First-principles data

With transition-state theory on rev-vdW-DF2//r2SCAN+rVV10 (no better than guessing on published processes), we obtain for the initial uptake of tricarbonyl(trimethylenemethane)ruthenium after the inhibitor bis(dimethylamino)dimethylsilane (100 Pa; a full layer wherever it stays) on TiN(111), with a full layer of O in the places of the next N, and H on one O in three versus methylated amorphous SiO2 (a model of SiOCH), with 2.8 Si-CH3 and 1.4 OH per nm² (p_precursor = 10 Pa) (remark: this method missed its lab check on sticking probabilities; first steps on ideal surfaces, not a film's selectivity; one patch of a glass that a learned potential made; the slab may have a lower form; this approach missed its lab check on selectivity; uptake on SiOCH may be too high; uptake on oxidised TiN is rough) a log10 of the uptake rate on oxidised TiN over that on SiOCH (250 °C) of 4.8.